First-principles data

Na2PtSe2 in Cmc21 was studied in r2SCAN, of the electrons alone, where its birefringence equals 0.906.

Within HSE06, trigonal LiLuTe<sub>2</sub> in P-3m1 is found to have a computed band gap of 1.6 eV.